S at the [1-100](11-21) STGB in hcp Ru (tilt axis [1-100], boundary plane (11-21)), one segregated atom for every 0.84 nm² of boundary; r2SCAN meta-GGA (remark: only its sign was checked against measurements; the host has moments that may be an artifact); solute-induced change in the work of separation per solute atom in the Rice-Wang model, solute staying where cleavage leaves it (negative = embrittling) -2.75 eV; W_sep(segregated) − W_sep(clean), as-cleaved solute position -0.53 J/m²
Pd adatom on a free-standing 1H-MoS2 monolayer with a nearest-neighbour S divacancy in the top layer; rev-vdW-DF2 on r²SCAN+rVV10 geometries (remark: the same calculation in r2SCAN+rVV10 missed its lab check); binding energy at the most stable site, relative to the free atom (positive = bound) 4.15 eV; penetration transition-state energy vs. free atom 0.39 eV; energy of the most strongly bound site measured from the adatom state on the pristine sheet -1.81 eV; relative energy of the pass-through transition state (zero: adatom on pristine sheet) 2.74 eV